With r²SCAN, we obtain for monoclinic RaSr2(O2)3 in C2/m, monoclinic a volume of 15.3 Å³/atom.
With r²SCAN+D4, we obtain for monoclinic Y2Te3 (yttrium(III) telluride) in C2/m, monoclinic a volume of 34.9 Å³/atom.
With r²SCAN, we obtain for Ni2Pt in P4/mmm a volume of 12.3 Å³/atom.
With HSE, we obtain for tetragonal Zn2PI in I-42d, tetragonal a volume of 26.3 Å³/atom.
With r²SCAN, we obtain for Ti4Au4N3 in R-3m a volume of 13.1 Å³/atom.
Calculations on Sr2Si3O8 in P-1 with HSE yield a volume of 18.9 Å³/atom.
With r²SCAN, we obtain for tetragonal FePt8 in I4/mmm, tetragonal a volume of 15.0 Å³/atom.
With r²SCAN, we obtain for monoclinic In8Ga3N11 in P2_1, monoclinic a volume of 14.3 Å³/atom.
Calculations on NiPtSi2 in P21/m with r²SCAN yield a volume of 13.5 Å³/atom.
Calculations on NaBiTe2 in Fd-3m with r²SCAN+rVV10 yield a volume of 32.1 Å³/atom.
Calculations on Zr8O3N9 in R-3 with r²SCAN yield a volume of 13.1 Å³/atom.
With r²SCAN+rVV10, we obtain for trigonal Ac4O5S in P-3m1, trigonal a volume of 19.9 Å³/atom.